Computed values

compound; space group; case; method; remark; ω_max(Γ) [1/cm]
BaMg2O3; #71; biaxial ε∥ = -0.8%, (100) plane; DFT-PBEsol; without LO-TO splitting; 539
NiCoO2; #166; biaxial ε∥ = +2.4%, (0001) plane; rigid-ion Morse (force field); without LO-TO splitting; 799
RbCu4P3; #166; -; DFT-HSE06; without LO-TO splitting; 313
WCo; #51; -; DFT-PBEsol; without LO-TO splitting; 269
Zr3Mo3N4; #155; -; DFT-PBEsol; without LO-TO splitting; 623
HfVF6; #225; -; DFT-PBEsol; without LO-TO splitting; 624
PtPdSi; F-43m; -; DFT (LDA); without LO-TO splitting; 339
Pb4SnS4Se; #166; biaxial ε∥ = -2%, (0001) plane; PET-MAD-S 1.6 (machine-learned potential); without LO-TO splitting; 256